Ga1 Nb6 Rh1 (space group Pm-3) by DFT-HSE06 -> volume 16.9 Å³/atom
N3 Y1 Zr2 (space group I4/mmm) by DFT-r2SCAN -> average DOS within approximately ±0.2 eV of the Fermi level 0.260 states/eV per atom
Pt1 Ta1 (space group Pmma), -2% uniaxial strain along [001] by MACE-MPA-0 (machine-learned potential) -> minimum optical phonon frequency ω_min at the Γ point (imaginary modes negative) 40.44 1/cm
B2 Ni1 Y1 (space group Amm2), on the lattice of YNiC2 by DFT-HSE06 -> average DOS within approximately ±0.2 eV of the Fermi level 0.395 states/eV per atom, ⟨vF⟩ 3.676 10⁵ m/s
Cu1 Hf1 Sn1 (space group P63mc), +2% uniaxial strain along [1-100] by DFT-HSE06 -> theoretical energy gap 0.00 eV
ordered ZnSn0.5Ge0.5N2 (space group I-4), +1% uniaxial strain along [001] by DFT-r2SCAN -> minimum optical phonon frequency ω_min at the Γ point (imaginary modes negative) 154.4 1/cm, directionally averaged lattice thermal conductivity κL at 300 K 43.59 W/(m·K), lattice thermal conductivity perpendicular to the c axis at 300 K 42.28 W/(m·K), c-axis lattice thermal conductivity at 300 K 46.22 W/(m·K), mean κ_lat of the monoisotopic crystal at T = 300 K 47.22 W/(m·K)
F (space group R-3m) by HSE06+D3 -> theoretical energy gap 6.09 eV
Cd1 Cu2 Ge1 S1 Se3 (space group Cm) by BEEF-vdW -> minimum optical phonon frequency ω_min at the Γ point (imaginary modes negative) 41.70 1/cm
As2 B5 P2 Sb1 (space group R3m) by GFN1-xTB (tight binding) -> harmonic mean of the directional hole effective masses 0.239 m_0, polycrystalline shear modulus in the Voigt-Reuss-Hill approximation 118.3 GPa, aggregate Young's modulus Y (VRH) 281.5 GPa, elastic stiffness constant C11 325.2 GPa, elastic stiffness constant C12 70.25 GPa
Au1 Mg1 Y2 (space group P4/mmm) by HISS (remark: without LO-TO splitting) -> highest Γ-point phonon frequency 233 1/cm
HfRhPtSi (space group I-4m2) by optB86b-vdW -> volume 15.4 Å³/atom
Al1 Rh1 S6 Sc2 (space group R-3) by vdW-DF2 -> incompressibility 65 GPa